We ran HSE06 on r²SCAN geometries on an O atom (bonded to 1 In, 2 Ga and 1 Zn; 3.70 Å from the defect) at an O vacancy (charge +2; the missing O was bonded to 2 In and 2 Zn; nearest metals Zn at 2.2 Å, In at 2.3 Å, In at 2.4 Å, Zn at 2.5 Å and Zn at 3.4 Å) in amorphous InGaZnO4 (remark: such values missed their lab check; a learned potential made the glass) and found that its electric quadrupole coupling constant C_Q of the O-17 nucleus is 3.42 MHz.